Computed values

magnesium–aluminum neutral-atom pair in isolation, unrestricted formalism, lowest electronic state obtained by scalar-relativistic r2SCAN → net number of unpaired spins (0.1 Å apart) 1, net number of unpaired spins (0.125 Å apart) 1, net number of unpaired spins (0.15 Å apart) 1, net number of unpaired spins (0.2 Å apart) 1, net number of unpaired spins (0.25 Å apart) 1, net number of unpaired spins (0.3 Å apart) 1
lithium–vanadium neutral-atom pair in isolation, unrestricted formalism, lowest electronic state obtained by scalar-relativistic r2SCAN → net number of unpaired spins (2.2 Å apart) 4
an isolated pair of neutral Ar and Os atoms, lowest electronic state found, spin-unrestricted by scalar-relativistic r2SCAN → net number of unpaired spins (2.2 Å apart) 4, net number of unpaired spins (2.4 Å apart) 4, net number of unpaired spins (2.6 Å apart) 4, net number of unpaired spins (2.8 Å apart) 4, net number of unpaired spins (3 Å apart) 4, net number of unpaired spins (3.25 Å apart) 4
hydrogen–phosphorus neutral-atom pair in isolation, unrestricted formalism, lowest electronic state obtained by scalar-relativistic r2SCAN → net number of unpaired spins (0.6 Å apart) 2, net number of unpaired spins (0.7 Å apart) 2, net number of unpaired spins (0.8 Å apart) 2, net number of unpaired spins (0.9 Å apart) 2, net number of unpaired spins (1 Å apart) 2, net number of unpaired spins (1.1 Å apart) 2
zinc–molybdenum neutral-atom pair in isolation, unrestricted formalism, lowest electronic state obtained by scalar-relativistic LDA (remark: unlike r2SCAN's) → net number of unpaired spins (1.5 Å apart) 2, net number of unpaired spins (1.8 Å apart) 4
arsenic–bromine neutral-atom pair in isolation, unrestricted formalism, lowest electronic state obtained by scalar-relativistic r2SCAN → net number of unpaired spins (2 Å apart) 2, net number of unpaired spins (2.2 Å apart) 2
carbon–aluminum neutral-atom pair in isolation, unrestricted formalism, lowest electronic state obtained by scalar-relativistic MP2 (remark: unlike r2SCAN's) → net number of unpaired spins (1.5 Å apart) 3
tantalum–iridium neutral-atom pair in isolation, unrestricted formalism, lowest electronic state obtained by scalar-relativistic r2SCAN → net number of unpaired spins (1.2 Å apart) 2, net number of unpaired spins (1.3 Å apart) 2, net number of unpaired spins (1.8 Å apart) 2, net number of unpaired spins (2 Å apart) 2